Relaxed structures from a DFT study of these cases:
- triangular 10-atom Ti islands on the (0001) surface of Ti (P63/mmc); unreconstructed, one layer high on the crystal's own sites, 6×6 cell, one bounded by A steps (square microfacets) and one by B steps (triangular microfacets)
- a triangular 10-atom Ti island on the (0001) surface of Ti (P63/mmc); unreconstructed, one layer high on the crystal's own sites, 6×6 cell

They can include metastable forms, forms that only their symmetry keeps from distorting, and reference structures, such as a clean host or a free molecule. Many lattices were held, and may come from another functional.

A slab (154 Ti atoms), relaxed in PBEsol with the first 72 atoms held:
154
Lattice="17.3982 0 0 8.6991 15.0673 0 0 0 20.9" pbc="T T F"
Ti 2.9 1.674 5.507
Ti 5.799 1.674 5.507
Ti 8.699 1.674 5.507
Ti 11.599 1.674 5.507
Ti 14.498 1.674 5.507
Ti 17.398 1.674 5.507
Ti 4.35 4.185 5.507
Ti 7.249 4.185 5.507
Ti 10.149 4.185 5.507
Ti 13.049 4.185 5.507
Ti 15.948 4.185 5.507
Ti 18.848 4.185 5.507
Ti 5.799 6.697 5.507
Ti 8.699 6.697 5.507
Ti 11.599 6.697 5.507
Ti 14.499 6.697 5.507
Ti 17.398 6.697 5.507
Ti 20.298 6.697 5.507
Ti 7.249 9.208 5.507
Ti 10.149 9.208 5.507
Ti 13.049 9.208 5.507
Ti 15.948 9.208 5.507
Ti 18.848 9.208 5.507
Ti 21.748 9.208 5.507
Ti 8.699 11.719 5.507
Ti 11.599 11.719 5.507
Ti 14.498 11.719 5.507
Ti 17.398 11.719 5.507
Ti 20.298 11.719 5.507
Ti 23.198 11.719 5.507
Ti 10.149 14.23 5.507
Ti 13.049 14.23 5.507
Ti 15.948 14.23 5.507
Ti 18.848 14.23 5.507
Ti 21.748 14.23 5.507
Ti 24.647 14.23 5.507
Ti 1.45 0.837 7.802
Ti 4.35 0.837 7.802
Ti 7.249 0.837 7.802
Ti 10.149 0.837 7.802
Ti 13.049 0.837 7.802
Ti 15.948 0.837 7.802
Ti 2.9 3.348 7.802
Ti 5.799 3.348 7.802
Ti 8.699 3.348 7.802
Ti 11.599 3.348 7.802
Ti 14.499 3.348 7.802
Ti 17.398 3.348 7.802
Ti 4.35 5.859 7.802
Ti 7.249 5.859 7.802
Ti 10.149 5.859 7.802
Ti 13.049 5.859 7.802
Ti 15.948 5.859 7.802
Ti 18.848 5.859 7.802
Ti 5.799 8.371 7.802
Ti 8.699 8.371 7.802
Ti 11.599 8.371 7.802
Ti 14.499 8.371 7.802
Ti 17.398 8.371 7.802
Ti 20.298 8.371 7.802
Ti 7.249 10.882 7.802
Ti 10.149 10.882 7.802
Ti 13.049 10.882 7.802
Ti 15.948 10.882 7.802
Ti 18.848 10.882 7.802
Ti 21.748 10.882 7.802
Ti 8.699 13.393 7.802
Ti 11.599 13.393 7.802
Ti 14.498 13.393 7.802
Ti 17.398 13.393 7.802
Ti 20.298 13.393 7.802
Ti 23.198 13.393 7.802
Ti 2.899 1.674 10.043
Ti 11.599 1.674 10.043
Ti 7.249 9.208 10.043
Ti 14.513 1.687 10.076
Ti 17.384 1.687 10.076
Ti 8.717 11.726 10.076
Ti 23.18 11.726 10.076
Ti 10.152 14.211 10.076
Ti 21.744 14.211 10.076
Ti 24.647 14.23 10.099
Ti 5.805 1.707 10.189
Ti 8.693 1.707 10.189
Ti 4.381 4.174 10.189
Ti 10.117 4.174 10.189
Ti 13.063 4.18 10.177
Ti 15.948 4.181 10.195
Ti 18.834 4.18 10.177
Ti 5.825 6.675 10.189
Ti 8.673 6.675 10.189
Ti 14.507 6.678 10.219
Ti 17.39 6.678 10.219
Ti 10.151 9.223 10.177
Ti 13.037 9.224 10.219
Ti 15.948 9.208 10.191
Ti 18.86 9.224 10.219
Ti 21.745 9.223 10.177
Ti 11.595 11.721 10.195
Ti 14.478 11.721 10.219
Ti 17.418 11.721 10.219
Ti 20.302 11.721 10.195
Ti 13.037 14.22 10.177
Ti 18.86 14.22 10.177
Ti 7.249 4.185 10.297
Ti 11.591 6.692 10.256
Ti 20.305 6.692 10.256
Ti 15.948 14.239 10.256
Ti 1.432 0.827 12.328
Ti 13.066 0.827 12.328
Ti 4.275 0.867 12.274
Ti 10.224 0.867 12.274
Ti 2.888 3.269 12.274
Ti 11.611 3.269 12.274
Ti 5.862 8.421 12.274
Ti 8.636 8.421 12.274
Ti 14.496 8.369 12.331
Ti 17.401 8.369 12.331
Ti 7.249 10.902 12.328
Ti 15.948 10.885 12.331
Ti 7.249 0.877 12.374
Ti 5.754 3.322 12.448
Ti 8.744 3.322 12.448
Ti 14.497 3.279 12.373
Ti 17.4 3.279 12.373
Ti 4.384 5.84 12.374
Ti 10.114 5.84 12.374
Ti 13.064 5.82 12.387
Ti 15.948 5.818 12.394
Ti 18.833 5.82 12.387
Ti 7.249 5.912 12.448
Ti 11.572 8.404 12.387
Ti 20.325 8.404 12.387
Ti 10.088 10.915 12.373
Ti 13.013 10.902 12.394
Ti 18.884 10.902 12.394
Ti 21.808 10.915 12.373
Ti 11.54 13.429 12.373
Ti 14.457 13.4 12.387
Ti 17.44 13.4 12.387
Ti 20.357 13.429 12.373
Ti 15.948 0.868 12.458
Ti 8.726 13.378 12.458
Ti 23.171 13.378 12.458
Ti 2.847 1.644 14.399
Ti 11.652 1.644 14.399
Ti 7.249 9.269 14.399
Ti 14.423 1.564 14.581
Ti 17.474 1.564 14.581
Ti 8.566 11.708 14.581
Ti 23.331 11.708 14.581
Ti 24.647 14.23 14.623
Ti 10.092 14.351 14.581
Ti 21.805 14.351 14.581

A slab (154 Ti atoms), relaxed in PBEsol with the first 72 atoms held:
154
Lattice="17.3982 0 0 8.6991 15.0673 0 0 0 20.9" pbc="T T F"
Ti 2.9 1.674 5.507
Ti 5.799 1.674 5.507
Ti 8.699 1.674 5.507
Ti 11.599 1.674 5.507
Ti 14.498 1.674 5.507
Ti 17.398 1.674 5.507
Ti 4.35 4.185 5.507
Ti 7.249 4.185 5.507
Ti 10.149 4.185 5.507
Ti 13.049 4.185 5.507
Ti 15.948 4.185 5.507
Ti 18.848 4.185 5.507
Ti 5.799 6.697 5.507
Ti 8.699 6.697 5.507
Ti 11.599 6.697 5.507
Ti 14.499 6.697 5.507
Ti 17.398 6.697 5.507
Ti 20.298 6.697 5.507
Ti 7.249 9.208 5.507
Ti 10.149 9.208 5.507
Ti 13.049 9.208 5.507
Ti 15.948 9.208 5.507
Ti 18.848 9.208 5.507
Ti 21.748 9.208 5.507
Ti 8.699 11.719 5.507
Ti 11.599 11.719 5.507
Ti 14.498 11.719 5.507
Ti 17.398 11.719 5.507
Ti 20.298 11.719 5.507
Ti 23.198 11.719 5.507
Ti 10.149 14.23 5.507
Ti 13.049 14.23 5.507
Ti 15.948 14.23 5.507
Ti 18.848 14.23 5.507
Ti 21.748 14.23 5.507
Ti 24.647 14.23 5.507
Ti 1.45 0.837 7.802
Ti 4.35 0.837 7.802
Ti 7.249 0.837 7.802
Ti 10.149 0.837 7.802
Ti 13.049 0.837 7.802
Ti 15.948 0.837 7.802
Ti 2.9 3.348 7.802
Ti 5.799 3.348 7.802
Ti 8.699 3.348 7.802
Ti 11.599 3.348 7.802
Ti 14.499 3.348 7.802
Ti 17.398 3.348 7.802
Ti 4.35 5.859 7.802
Ti 7.249 5.859 7.802
Ti 10.149 5.859 7.802
Ti 13.049 5.859 7.802
Ti 15.948 5.859 7.802
Ti 18.848 5.859 7.802
Ti 5.799 8.371 7.802
Ti 8.699 8.371 7.802
Ti 11.599 8.371 7.802
Ti 14.499 8.371 7.802
Ti 17.398 8.371 7.802
Ti 20.298 8.371 7.802
Ti 7.249 10.882 7.802
Ti 10.149 10.882 7.802
Ti 13.049 10.882 7.802
Ti 15.948 10.882 7.802
Ti 18.848 10.882 7.802
Ti 21.748 10.882 7.802
Ti 8.699 13.393 7.802
Ti 11.599 13.393 7.802
Ti 14.498 13.393 7.802
Ti 17.398 13.393 7.802
Ti 20.298 13.393 7.802
Ti 23.198 13.393 7.802
Ti 2.934 1.694 10.032
Ti 5.826 1.663 10.043
Ti 8.673 1.663 10.043
Ti 11.565 1.694 10.032
Ti 4.353 4.214 10.043
Ti 7.249 4.185 10.036
Ti 10.146 4.214 10.043
Ti 5.776 6.679 10.043
Ti 8.722 6.679 10.043
Ti 7.249 9.169 10.032
Ti 14.496 1.708 10.176
Ti 17.4 1.708 10.176
Ti 13.091 4.182 10.204
Ti 18.805 4.182 10.204
Ti 11.592 6.693 10.229
Ti 14.489 6.692 10.211
Ti 17.408 6.692 10.211
Ti 20.305 6.693 10.229
Ti 10.167 9.246 10.204
Ti 13.04 9.202 10.211
Ti 15.948 9.208 10.214
Ti 18.857 9.202 10.211
Ti 21.729 9.246 10.204
Ti 8.727 11.7 10.176
Ti 14.499 11.73 10.211
Ti 17.398 11.73 10.211
Ti 23.169 11.7 10.176
Ti 10.179 14.215 10.176
Ti 13.024 14.195 10.204
Ti 15.948 14.238 10.229
Ti 18.872 14.195 10.204
Ti 21.717 14.215 10.176
Ti 15.948 4.13 10.26
Ti 11.551 11.746 10.26
Ti 20.345 11.746 10.26
Ti 24.647 14.23 10.302
Ti 1.556 0.898 12.208
Ti 12.943 0.898 12.208
Ti 7.249 10.76 12.208
Ti 4.392 0.856 12.318
Ti 10.106 0.856 12.318
Ti 2.937 3.376 12.318
Ti 5.841 3.372 12.339
Ti 8.658 3.372 12.339
Ti 11.561 3.376 12.318
Ti 7.249 5.812 12.339
Ti 15.948 5.831 12.345
Ti 5.795 8.324 12.318
Ti 8.704 8.324 12.318
Ti 14.487 8.364 12.349
Ti 17.409 8.364 12.349
Ti 13.024 10.896 12.345
Ti 15.948 10.895 12.349
Ti 18.873 10.896 12.345
Ti 7.249 0.886 12.383
Ti 15.948 0.912 12.376
Ti 4.392 5.835 12.383
Ti 10.107 5.835 12.383
Ti 13.037 5.843 12.424
Ti 18.86 5.843 12.424
Ti 11.579 8.369 12.424
Ti 20.318 8.369 12.424
Ti 8.764 13.356 12.376
Ti 14.49 13.411 12.424
Ti 17.406 13.411 12.424
Ti 23.133 13.356 12.376
Ti 14.455 3.31 12.478
Ti 17.442 3.31 12.478
Ti 10.094 10.863 12.478
Ti 21.803 10.863 12.478
Ti 11.587 13.45 12.478
Ti 20.309 13.45 12.478
Ti 2.836 1.637 14.345
Ti 11.663 1.637 14.345
Ti 7.249 9.281 14.345
Ti 5.647 1.688 14.482
Ti 8.852 1.688 14.482
Ti 4.285 4.046 14.482
Ti 10.214 4.046 14.482
Ti 7.249 4.185 14.498
Ti 5.888 6.822 14.482
Ti 8.611 6.822 14.482
